Computed values

LiAgInF6 (P42nm, no. 102) / r²SCAN / largest spin moment within a sphere 0.59 μB / best other order less best altermagnet -11 meV per magnetic atom
Ti6Nb3Zn (P21/m, no. 11) / r²SCAN / largest spin moment within a sphere 0.86 μB
Ba3MgW2O9 (C2) / r²SCAN+U / largest spin moment within a sphere 0.39 μB / best other order less best altermagnet -31 meV per magnetic atom
CaMnN2 (Pnma, no. 62) / r²SCAN / largest spin moment within a sphere 1.62 μB / best other order less best altermagnet -159 meV per magnetic atom
EuNiGe3 (I4mm, no. 107) / r²SCAN / largest spin moment within a sphere 6.76 μB
Sr2Cu3O5 (Cmmm) / r²SCAN / largest spin moment within a sphere 0.50 μB
NpRh2Si2 (I4/mmm, no. 139) / r²SCAN / largest spin moment within a sphere 3.64 μB
AuCrGeSe3 (Cmcm, no. 63) / r²SCAN / largest spin moment within a sphere 2.93 μB / best other order less best altermagnet -1.2 meV per magnetic atom
Zr2Mo3Mn (R-3m, no. 166) / r²SCAN / largest spin moment within a sphere 3.08 μB
CaTi2O4 (I41/a) / r²SCAN+U / largest spin moment within a sphere 0.68 μB / best other order less best altermagnet -0.6 meV per magnetic atom
SrRuVO6 (P3, no. 143) / r²SCAN / largest spin moment within a sphere 1.44 μB
libethenite-type Co2(PO4)(OH) / r²SCAN+U / largest spin moment within a sphere 2.60 μB / mean spin splitting in the top 1 eV of filled states 0.010 eV / mean spin splitting in the bottom 1 eV of empty states 0.00 eV / best other order less best altermagnet 3.7 meV per magnetic atom